Computed values

## α-quartz SiO2 (P3221), N on O's site next to interstitial Li, charge +1, C1 symmetry, local vibrational mode: the only one, in a phonon gap
r²SCAN results
remark: its lab check passed, but had no case like this
harmonic wavenumber ν̃: 997 1/cm
localised-mode wavenumber in the harmonic approximation for ¹⁵N rather than ¹⁴N on the defect's N site: 983 1/cm
harmonic vibrational wavenumber after ¹⁶O → ¹⁸O isotopic substitution of one O atom near the defect: 969 1/cm

## bare Si(001)-2×1, gain peak (mostly the Si-H stretch of SiH bonded to three Si) in the infrared difference spectrum (after less before, reacting groups only, field normal to the surface, 20 cm-1 line width) of the step SiH3Cl(g) → SiH2Cl* + H* (at the two atoms of one dimer (bare Si and bare Si)), 2.4 nm² cell
r²SCAN+rVV10 results
remark: the product may have lower forms
band position (harmonic approximation): 2158 1/cm